Simulation summary

According to DFT-r2SCAN, B1 YN (-1.5% isotropic strain within the (111) plane) has an energy difference ΔE with respect to the unstrained lattice of 8.204 meV atom⁻¹ and a mean biaxial stress (tension positive) of -6.115 GPa.
According to PET-OMAD-S (machine-learned potential), In4Rh2IrBa [R-3m] (+1.5% isotropic strain within the (11-20) plane) has an energy difference ΔE with respect to the unstrained lattice of 3.437 meV atom⁻¹ and a mean biaxial stress (tension positive) of 1.671 GPa.
According to DFT-PBEsol, In2CdCu2Se5 [Cm] (+1.6% isotropic strain within the (001) plane) has an energy difference ΔE with respect to the unstrained lattice of 2.525 meV atom⁻¹ and a mean biaxial stress (tension positive) of 1.003 GPa.
At the EAM (force field) level, Mg2NiAl [P63/mmc] (+1.5% uniaxial strain along [1-100], other dimensions held) shows an energy difference ΔE with respect to the unstrained lattice of 1.191 meV atom⁻¹ and a uniaxial stress (+ tensile, − compressive) of 1.313 GPa.